Crystal, Symmetry, Case, Theory, Remark, Result
Al3Sc (scandium trialuminide), "Pm-3m, #221", "Rh diffusion by exchange with a vacancy, on Al's site, paired with a vacancy of Al", DFT (r2SCAN), not checked against measurements, solute-vacancy binding energy (positive if they attract) -0.12 eV
gaseous WFCl3⁻, -, "quartet, anion of: trichlorofluorotungsten", ωB97X-D3(BJ), -, zero-point energy 0.138 eV; lowest harmonic wavenumber 55 cm-1; highest harmonic wavenumber 587 cm-1
alpha-quartz silica, -, "F-vacancy pair (F(O)–V(O)), charge 0, spin 1/2, about C1 symmetry, nucleus: Si with 2 O at 1.65 Å and 1 Si at 2.40 Å, part of the defect and with the most spin", hybrid DFT (HSE06), the isotropic part lacks core polarization, isotropic ²⁹Si hyperfine coupling a -608 MHz; axial ²⁹Si hyperfine coupling b (A∥ = a + 2b) -68.0 MHz
SiH3 adsorbed on Ru(0001), -, 1.02 nm² cell, rev-vdW-DF2, at best metastable in rev-vdW-DF2, work function (2.0 per nm²) 4.74 eV; mean Bader charge per adsorbate (2.0 per nm²) 0.26 e; work function (2.9 per nm²) 4.56 eV; mean Bader charge per adsorbate (2.9 per nm²) 0.20 e; work function (3.9 per nm²) 4.43 eV; mean Bader charge per adsorbate (3.9 per nm²) 0.27 e